{"formula": "Sb solute in Ag under −0.5 GPa at T = 295 °C", "xc": "LDA", "remark": "positive pressure is hydrostatic tension", "lattice relaxation volume of the solute [Å³]": 7.70, "attempt frequency [THz]": 2.33, "solute tracer diffusion activation energy [eV]": 1.63, "log10 of the impurity diffusion coefficient in cm² s⁻¹": -16.47}